Simulation summary

Q: What does r2SCAN+rVV10 give for the etch reaction PbF2(s) + 2 HI(g) → PbI2(g) + 2 HF(g) of PbF2(s) (space group Fm-3m)?
A: The overall reaction energy per atom removed is 1.17 eV.

Q: What does ωB97M-V//r2SCAN+rVV10 give for the etch reaction CoCl2(s) + 2 Hdmae(g) → Co(dmae)2(g) + 2 HCl(g) (dmae = 2-dimethylaminoethoxide) of bulk CoCl2 (space group R-3m) (remark: only r2SCAN+rVV10 has a lab check's verdict)?
A: The overall reaction energy per atom removed is 2.43 eV.

Q: What does RPBE//r2SCAN+rVV10 give for the etch reaction InF3(s) + 2 CH3SH(g) → InF(SCH3)2(g) + 2 HF(g) of bulk InF3 (space group R-3c) (remark: only r2SCAN+rVV10 has a lab check's verdict)?
A: The overall reaction energy per atom removed is 1.24 eV.

Task: estimate the rev-vdW-DF2//r2SCAN+rVV10 result for the reaction Sc* + 3 F* + NH3(g) → Sc vacancy + ScF3(NH3)(g) at a top Sc atom (originally bonded to 6 F) on ScF3(100) at its sixfold site (1.62 nm² cell) (remark: not checked against measurements; includes a rearrangement of the surface; the vacancy's form may be peculiar to r2SCAN+rVV10).
Answer: overall reaction energy per atom removed 2.92 eV

Task: estimate the RPBE//r2SCAN+rVV10 result for the etch reaction 1/2 Fe2O3(s) + 3 Hhfac(g) → Fe(hfac)3(g) + 1.5 H2O(g) of Fe2O3(s) (space group R-3c) (remark: only r2SCAN+rVV10 has a lab check's verdict; another spin state is close in energy).
Answer: overall reaction energy per atom removed -0.17 eV

Task: estimate the rev-vdW-DF2//r2SCAN+rVV10 result for the reaction La* + 3 F* + 2 NH3(g) → La vacancy + LaF(NH2)2(g) + 2 HF(g) at a top La atom (originally bonded to 9 F) on (0001) surface of LaF3 (1.33 nm² supercell) (remark: r2SCAN+rVV10 missed its lab check on which materials etch).
Answer: overall reaction energy per atom removed 8.41 eV

Q: What does RPBE//r2SCAN+rVV10 give for the etch reaction CoO(s) + 2 HCl(g) + PMe3(g) → CoCl2(PMe3)(g) + H2O(g) of CoO(s) (space group Fm-3m) (remark: only r2SCAN+rVV10 has a lab check's verdict; another spin state is close in energy)?
A: The overall reaction energy per atom removed is -1.62 eV.

Task: estimate the rev-vdW-DF2//r2SCAN+rVV10 result for the reaction Ni* + 2 F* + PMe3(g) → Ni vacancy + NiF2(PMe3)(g) at a top Ni atom (originally bonded to 5 F) on (110) surface of NiF2 (1.20 nm² supercell) (remark: not checked against measurements; a structure isn't fully relaxed; another spin state is close in energy).
Answer: overall reaction energy per atom removed 2.26 eV